amorphous In-Ga-Zn oxide (In:Ga:Zn = 10:1:1), In atom (neighbours O at 2.08, 2.10, 2.16 and 2.17 Å; H at 1.89 Å; nearest metal Ga at 3.22 Å; 1.89 Å from the defect) at two interstitial H from a split H2 (charge 0; as one H on metal and a hydroxyl; the metals nearest to either H are In at 1.9 Å, In at 2.0 Å, In at 2.5 Å, In at 2.6 Å and In at 2.7 Å) | r²SCAN ΔSCF (remark: not checked against measurements; a learned potential made the glass) | core-level In 3d binding-energy shift (relative to its element's mean in the defect-free film) 0.13 eV